| Compound | Case | Method | Remark | Result |
|---|---|---|---|---|
| zincblende Si0.5Ge0.5 | native Ge interstitial, an ordered alloy, charge +1, spin 1/2, about Cs symmetry, nucleus: Si with 4 Ge at 2.40 to 2.41 Å, 4.62 Å from the atom with the most spin | HSE06 hybrid DFT | this charge is never the stable one | Voronoi spin population of the atom 0.034 electrons; l = 0 projected spin population in the atom's PAW sphere 0.008 electrons; p contribution to the site's PAW-sphere spin magnetisation 0.011 electrons |
| Al in place of Hf at the 180° domain wall on (100) in polar orthorhombic (Pca21) Hf0.5Zr0.5O2 | with the tetragonal pattern reversed and the polar layers in register, cations ordered in planes that alternate along c, charge -1, defect at (0, 0, 0) of the non-polar parent's cell, one defect per 51 Å² of wall, wall moving with oxygen crossing the cation plane | LDA on r2SCAN+rVV10 geometries | not checked against measurements; the wall slides freely from some places; uncorrected for its images' field, which can attract the wall | maximum cumulative energy rise as the domain wall passes the defect, easier direction 0.445 eV; overall migration barrier of the domain wall past the defect in the harder direction 0.617 eV |
| Co(acac)3 adsorbed on Co/Si-terminated CoSi(100) | acac: acetylacetonate | rev-vdW-DF2 | this method missed its lab check on binding energies | harmonic free energy of adsorption at 10 Pa and 200 °C -0.51 eV; harmonic free energy of adsorption at 10 Pa and 300 °C -0.15 eV; harmonic free energy of adsorption at 10 Pa and 400 °C 0.20 eV |
| Ru(tmm) adsorbed on Ru(10-11) | tmm: trimethylenemethane | optB88-vdW//rev-vdW-DF2 | the same calculation in rev-vdW-DF2 missed its lab check | ΔE_f (vs. Ru(s), CH4(g), H2(g)) 2.96 eV |